Calculated properties

GaAlS$_3$ [C2/m, #12] | DFT (PBEsol) | lowest q = 0 optical phonon frequency ν$_{opt}$ (minus sign if imaginary): -56.01 cm⁻¹